Crystal, Symmetry, System, Theory, Remark, Result
GaAs, "F-43m, #216", "O_i at the As core of the perfect 60° dislocation, Burgers vector 1/2⟨110⟩, line along ⟨110⟩, glide plane (111), core structure: glide set, with a 5/7 ring and a single period, one defect per 16.0 Å of line", HSE06 on r²SCAN geometries, not checked against measurements, "most stable charge state at the dislocation core with the Fermi level at mid-gap 0.00 e; most stable charge state in the bulk with the Fermi level at mid-gap 0.00 e; ε(+2/0) − E_VBM,bulk at the core 0.67 eV; charge transition level ε(0/-2) in the bulk, relative to the VBM 1.26 eV"
AlN, "P63mc, #186", "Ge substituting for Al at a mixed (a+c) threading dislocation, Burgers vector b = 1/3⟨11-23⟩, ξ ∥ [0001], glide plane (1-100), most stable core structure found, defect spacing of 10.0 Å along the dislocation line", HSE06 on r²SCAN geometries, not checked against measurements, "most stable charge state at the dislocation core with the Fermi level at mid-gap 1 e; most stable charge state in the bulk with the Fermi level at mid-gap 1 e; ε(+1/-1) − E_VBM,bulk at the core 3.00 eV; charge transition level ε(+1/-1) in the bulk, relative to the VBM 4.76 eV"
SiC, "F-43m, #216", "substitutional Fe on the Si site at the Si-core 90° Shockley partial, Burgers vector 1/6⟨112⟩, line along ⟨110⟩, glide plane (111), core structure: glide set, with the double-period reconstruction, one defect per 12.3 Å of line", HSE06 on r²SCAN geometries, not checked against measurements, "most stable charge state at the dislocation core with the Fermi level at mid-gap 0.00 e; most stable charge state in the bulk with the Fermi level at mid-gap -1 e; ε(+2/+1) − E_VBM,bulk at the core 0.89 eV; ε(+1/0) − E_VBM,bulk at the core 0.90 eV; ε(0/-1) − E_VBM,bulk at the core 2.01 eV; charge transition level ε(+2/+1) in the bulk, relative to the VBM 0.12 eV"
GaP, "F-43m, #216", "substitutional Si on the P site at the P-core 30° Shockley partial, Burgers vector 1/6⟨112⟩, line along ⟨110⟩, glide plane (111), core structure: glide set, with its core atoms paired along the line, one defect per 15.4 Å of line", HSE06 on r²SCAN geometries, not checked against measurements, "most stable charge state at the dislocation core with the Fermi level at mid-gap -1 e; most stable charge state in the bulk with the Fermi level at mid-gap -1 e; charge transition level ε(0/-1) in the bulk, relative to the VBM 0.14 eV"
Si, "Fd-3m, #227", "Co_Si at the 90° Shockley partial, Burgers vector 1/6⟨112⟩, line along ⟨110⟩, glide plane (111), core structure: glide set, with the double-period reconstruction, one defect per 15.4 Å of line", HSE06 on r²SCAN geometries, not checked against measurements, "most stable charge state at the dislocation core with the Fermi level at mid-gap 0.00 e; most stable charge state in the bulk with the Fermi level at mid-gap -1 e; ε(0/-1) − E_VBM,bulk at the core 0.79 eV; charge transition level ε(+1/0) in the bulk, relative to the VBM 0.16 eV; charge transition level ε(0/-1) in the bulk, relative to the VBM 0.53 eV; charge transition level ε(-1/-2) in the bulk, relative to the VBM 0.93 eV"